Calculations on InGaAlP3 (Cm) ((100)-plane biaxial strain: +1.5%, cell clamped out of plane) with HSE06@PBE yield a calculated E_gap of 2.04 eV.
Calculations on Pb4SSe3 (R-3m) with PBE yield a calculated E_gap of 0.26 eV.
With HSE06@PBE, we obtain for LiCaP (P-62m) ((0001)-plane biaxial strain: +2%, cell clamped out of plane) a calculated E_gap of 2.37 eV.
With PBE, we obtain for YLuSi2O7 (C2) a calculated E_gap of 4.75 eV.